DFT results

| crystal | system | theory | remark | ΔE_rxn (electronic) [eV] | ΔG at 200 °C with each gas at 1 bar [eV] | ΔG at 300 °C with each gas at 1 bar [eV] | ΔG at 400 °C with each gas at 1 bar [eV] |
|---|---|---|---|---|---|---|---|
| reaction Ru(C6H6)(tmm)(g) + 2 CH3OH(g) → Ru(s) + 5 C2H4(g) + 2 CO(g) | tmm: trimethylenemethane | optB88-vdW//rev-vdW-DF2 | this method missed its lab check, putting depositions too far uphill | 2.33 | -1.24 | -1.90 | -2.56 |
| the reaction MoO2(acac)2(g) + 2 N2H4(g) → Mo(s) + 4 HCN(g) + 6 CO(g) + 9 H2(g) | acac: acetylacetonate | rev-vdW-DF2 | this method missed its lab check, putting depositions too far uphill | 15.29 | 1.89 | -0.37 | -2.64 |
| reaction 1/2 [RhCl3]2(g) + SiH3CH3(g) → Rh(s) + SiCl3CH3(g) + 3/2 H2(g) | - | optB88-vdW//rev-vdW-DF2 | this method missed its lab check, putting depositions too far uphill | -4.20 | -4.60 | -4.68 | -4.75 |